First-principles data

We ran DFT (PBEsol) on the band of the antisymmetric C-H stretch of CH3 bonded to C (mixed with the antisymmetric C-H stretch of CH3 bonded to N; 3 modes per cell) at the reacting site before the step (O)2Hf(NEtMe)2* + H2O → (O)2Hf(NEtMe)(OH)* + HNEtMe (earlier: Hf(NEtMe)4 binds at O-H and loses NEtMe as HNEtMe, then the grafted group loses NEtMe as HNEtMe to another O-H) on OH-terminated amorphous SiO<sub>2</sub> (4.1 OH nm⁻²) (1.5 nm² cell) (remark: one small patch, and a learned potential made the glass) and found that its average bond length for the stretching mode is 1.102 Å.